Calculated properties

DD-PBE0 on HSE06 geometries gives gold on the silicon site (AuSi) in zinc-blende SiC (3C polytype, charge 0, spin 3/2, about Td symmetry, nucleus: Si with 4 C at 1.85 to 1.89 Å, 3.12 Å from the atom with the most spin, mean of 12 alike) (remark: the isotropic part lacks core polarization) a ²⁹Si Fermi contact term of 3.28 MHz and an anisotropic part b of the silicon-29 hyperfine interaction (where A∥ = a + 2b) of -0.27 MHz.

r2SCAN-D4//ωB97X-D3(BJ) gives the gas-phase ligand exchange Ir(acac)(CO)2 + AlH(CH3)2 → IrH(CO)2 + Al(acac)(CH3)2 (acac: acetylacetonate) (remark: not checked against measurements; a lower saddle may exist) a ΔHTS (298 K, singlet, step 2 of 2, vs. separated reactants) of -130.8 kJ/mol.

r2SCAN molecular dynamics predicts that the recoil ejection of O from the surface of rearranged form of fluorinated wurtzite ZnO(10-10), with F (7.284 eV O recoil perpendicular to and away from the surface, site 1.73 Å below the outermost atom, 3 O–Zn surface bonds, cell area 1.34 nm², 0 K, one run) has a ΔE_pot at 5.88 fs of 1.06 eV, a ΔE_pot at 12.64 fs of 3.33 eV, a ΔE_pot at 20.09 fs of 5.12 eV, a ΔE_pot at 32.65 fs of 5.94 eV, a ΔE_pot at 49 fs of 6.31 eV and a ΔE_pot at 70 fs of 6.49 eV.

DD-PBE0 on HSE06 geometries predicts that niobium on the hafnium site next to strontium on the hafnium site (NbHf–SrHf) in monoclinic HfO2 (P21/c) (charge state -2, total spin 1/2, approximate point group C1) has a net spin magnetization summed over all Hf sites of 0.05 electrons, a net spin magnetization summed over all Nb sites of 0.75 electrons, a net spin magnetization summed over all O sites of 0.20 electrons and a net spin magnetization summed over all Sr sites of 0.00 electrons.

LAK on r2SCAN geometries predicts that an In atom (bonded to 5 O and 1 H; to 7 O without the defect; 2.44 Å from the defect) at an O vacancy holding one H (charge +1; as H on metal; the missing O was bonded to 1 In and 2 Ga; nearest metals Ga at 1.9 Å, Ga at 2.5 Å, In at 2.6 Å, In at 2.9 Å and Ga at 3.6 Å) in non-crystalline In-Ga oxide of metal composition In:Ga = 2:1 (remark: such values missed their lab check, which had only other elements; a learned potential made the glass) has a ¹¹⁵In NQCC (C_Q) of 246 MHz.

r2SCAN ΔSCF on r2SCAN+rVV10 geometries gives an F atom (in C2F3; bonded to C; F-C 1.31 Å) of reacted hexafluorobutadiene (split into C2F3 (on N and Si), C2F2 (on N and Si) and F (on Si)) on clean (0001) surface of β-Si3N4 (adsorbate coverage of 0.67 per nm²) (remark: its lab check passed, but had no case like this; the surface is metastable, as it has a lower form; other products may be lower; less sure, as electrons probably drifted into a level that the hole pulls down) a binding energy Eb of the fluorine 1s level with respect to the vacuum level of the surface without adsorbates (calibrated to one measured line) of 693.57 eV.

hybrid DFT (HSE06) predicts that the oxygen interstitial (O(i)) in AlN (overall spin moment 0 μB when the defect charge is 0, 1 μB when it is -1) (remark: one charge is never the lowest (negative U); such energies were too low in their lab check) has a vertical photoionization energy for electron emission from charge state -1 of 4.41 eV and a classical (Franck-Condon) emission energy for radiative hole capture at charge -1 of 1.19 eV.

DFT (r2SCAN) predicts that an In atom (bonded to 5 O; 2.61 Å from the defect) at interstitial H (charge +1; as a hydroxyl; nearest metals Zn at 2.2 Å, In at 2.5 Å, Zn at 2.5 Å, In at 2.5 Å and In at 2.6 Å) in amorphous In-Ga-Zn oxide (In:Ga:Zn = 5:1:6) (remark: such values missed their lab check, which had only other elements; a learned potential made the glass; the sign means little, as η is near 1) has a ¹¹⁵In NQCC (C_Q) of -178 MHz and an electric-field-gradient (EFG) asymmetry η of 0.91.

HSE06 on r2SCAN geometries predicts that an O atom (bonded to 3 Ga; 3.05 Å from the defect) at an O vacancy (charge 0; the missing O was bonded to 3 Ga; nearest metals Ga at 1.7 Å, Ga at 2.2 Å, Ga at 2.2 Å, Ga at 3.4 Å and Ga at 3.5 Å) in non-crystalline In-Ga oxide of metal composition In:Ga = 1:5 (remark: such values missed their lab check; a learned potential made the glass; includes a lasting rearrangement of the glass) has a ¹⁷O C_Q of 5.18 MHz.

DFT (LDA) gives zinc blende AlN co-doped with 25% Mg and 25% Zr on the cation sites (relaxed lattice parameters and positions (zero stress), one Al24Mg12Zr12N48 SQS, no configurational averaging) (remark: not checked against measurements) an energy relative to the wurtzite phase of 173.1 meV per formula unit.

optB88-vdW//rev-vdW-DF2 predicts that Rh(C2H4)2(acac) on Rh(211) with 7.9 O atoms nm⁻² preadsorbed (1.78 nm² cell, acac: acetylacetonate) (remark: the same calculation in rev-vdW-DF2 missed its lab check on clean surfaces; the surface itself rearranges; it binds differently on the clean surface) has a change in E_ads with respect to the pristine surface (positive = less strongly bound) of 0.78 eV.

PBEsol on HSE06 geometries gives gallium on the hafnium site next to an oxygen-site vacancy (GaHf–VO) in ordered Hf0.5Zr0.5O2 (Pc) (polar orthorhombic phase, Hf and Zr in alternate (001) planes, charge 0, spin 1/2, on the O site with 2 Hf and 1 Zr at a mean 2.11 Å, about C1 symmetry, nucleus: Hf with 6 O at 2.00 to 2.23 Å, 3.97 Å from the atom with the most spin) (remark: this charge is never the stable one; the isotropic part lacks core polarization) an A_iso(¹⁷⁷Hf) of 13.9 MHz and a ¹⁷⁷Hf dipolar HFC A_dip (A∥ = A_iso + 2A_dip) of 2.47 MHz.

DFT (r2SCAN) gives substitutional P on an In site near the Al2O3/InP(001) interface with In-terminated InP (0.4 Å from interface 1 toward the InP bulk, top cation-terminated (001) InP/Al2O3 boundary, bonds to 3 O + 2 P) (remark: one site in one model; one charge is only metastable; the same calculation in HSE06 missed its lab check) a Fermi level position above the InP VBM where the stable charge state changes between -1 and -2 of 1.25 eV.

DFT (r2SCAN) predicts that bismuth on the silicon site (BiSi) in sinoite (Si2N2O) (overall spin moment 1 μB when the defect charge is 0, 0 μB when it is -1) has a mass-weighted structural difference ΔQ = (Σ mi ΔR_i²)^½ between charge states 0 and -1 of 5.07 amu^½ Å and a maximum atomic displacement between charge states 0 and -1 of 0.54 Å.

harmonic transition-state theory on optB88-vdW//rev-vdW-DF2 gives splitting of chemisorbed CH3NCH2 into adsorbed CH3NCH and a hydrogen adatom on Al-terminated NiAl(100) (remark: the same calculation in rev-vdW-DF2 missed its lab check on barriers) a log10(kf/s⁻¹) at 200 °C of 8.1, a log10(kf/s⁻¹) at 300 °C of 9.1, a log10(kf/s⁻¹) at 400 °C of 9.9, a 300 °C reverse rate constant per site at unit coverages, log10(k/s⁻¹) of 4.8 and a log10 of the fraction of gas-phase collisions with the surface that lead to reaction at 300 °C of 0.0.

rev-vdW-DF2 predicts that an ordered monolayer of the carboxylic acid C11H5F17O2 (R-COOH → RCOO* + H*, R = 1H,1H,2H,2H-perfluorodecyl, H* on a surface anion) on clean GaN(10-10) surface (2-molecule cell, 2.43 molecules/nm²) (remark: this kind of calculation missed its lab check; such tilts were far too large) has a mean θ_tilt (tail axis to surface normal) of 53 deg.